DFT results

| crystal | symmetry | system | functional | m_Cr, lowest-energy state [μB] | defect relaxation volume in the ground state [Å^3] | minimum Cr-Hf distance in the ground state [Å] |
|---|---|---|---|---|---|---|
| Hf | No. 194 | interstitial Cr (Cr_i) diffusion | r²SCAN | 1.32 | 14.6 | 2.27 |